Q: What does HSE06-D3(BJ)//r2SCAN+rVV10 give for the reaction [C4H9S]* + HfCl4 → Cl* + [C4H9S]HfCl3 at a full inhibitor layer of butanethiol (bound by BuSH + NH2* → C4H9S* + NH3; 3.8 per nm²) on aminated monoclinic HfO2(001) surface with 3.8 NH2 and 3.8 OH groups per nm² (all in bridging sites) (cell footprint 1.06 nm²) (remark: not checked against measurements; in the adsorbed product the ligand only bridges to the surface; the slab has a lower form)?
A: The energy change of reaction from isolated reactants to adsorbed products is 0.06 eV.

Task: estimate the HSE06-D3(BJ)//r2SCAN+rVV10 result for the reaction O-[C3H9Si]* + Y(MeCp)3 → O-Y(MeCp)2* + [C3H9Si]MeCp (Y(MeCp)3 = tris(methylcyclopentadienyl)yttrium) at a full inhibitor layer of (dimethylamino)trimethylsilane (bound by SiMe3(NMe2) + H* → SiC3H9* + C2H7N; 2.8 per nm²) on amorphous SiO2 with 4.1 OH/nm² (cell footprint 1.45 nm²) (remark: not checked against measurements; one patch of a glass that a learned potential made; the slab has a lower form).
Answer: energy of the separated products relative to the separated reactants 0.77 eV